Computed values

Task: estimate the DFT-PBE result for the (11-20) facet of In2AlP2As [P3m1, No. 156] (4.2 Å film).
Answer: CBM depth below vacuum 3.6 eV

Task: estimate the RPBE result for the (100) surface of rutile SnO2 [P42/mnm] (4.8 Å film).
Answer: CBM depth below vacuum 6.3 eV
As measured, SnO2 (P42/mnm) has an electron affinity of 4.8 eV.

Task: estimate the DFT-PBEsol result for the (010) facet of In2AlP3 [Cc, No. 9] (7.0 Å film).
Answer: CBM depth below vacuum 3.9 eV

Q: What does PBE0@PBE give for the (001) facet of GeSi2 [C2/m, No. 12] (10.0 Å film, hydrogen-capped)?
A: The CBM depth below vacuum is 3.0 eV.

Task: estimate the BLYP result for the (11-20) facet of Y2Ni2BiSb [R3m, No. 160] (4.5 Å film).
Answer: CBM depth below vacuum 2.4 eV

Task: estimate the DFT-PBEsol result for the (001) facet of CoSbS [P213, No. 198] (8.6 Å film).
Answer: CBM depth below vacuum 4.6 eV

Task: estimate the RPBE result for the (110) surface of Mg3ZnS4 [P4/mmm] (7.6 Å film).
Answer: CBM depth below vacuum 3.3 eV

Q: What does DFT-PBE give for the (010) facet of ordered Ga0.75Al0.25P0.5As0.5 [Cm, No. 8] (8.0 Å film)?
A: The CBM depth below vacuum is 4.0 eV.